{"compound": "cubic diamond (carbon)", "system": "point defect Ba_C, net charge -2 e", "method": "DFT-HSE06", "remark": "from a small supercell, whose images affect the defect strongly", "isotropic on-site force constant of Ba [eV/Å²]": 36.3}